Crystal	Functional	Remark	Distance to the closest Cu atom at the transition state for the easiest surface hop [angstrom]	Transition-state height above the clean surface's topmost atom, for the lowest-barrier hop [angstrom]	Bader charge at the transition state of the lowest-barrier hop [e]	Magnitude of the adatom's Hirshfeld spin moment at the transition state of the lowest-barrier hop [μ_B]
single ruthenium adatom on Cu(111) whose surface layer is a quarter Ag	r2SCAN+rVV10	the added element's arrangement is assumed	2.31	1.60	0.14	2.66